Simulation summary

When a parallel bilayer of H-WTe2 on GaS in AbbA AbA stacking (sites lettered from the bottom, anions in capitals, strained to a common lattice) is calculated with HSE06-D3(BJ) on r2SCAN+rVV10 geometries (remark: not checked against measurements; sensitive to the layer spacing, which this method didn't relax), the energy relative to AbbA BcB stacking is 111.47 meV per unit cell.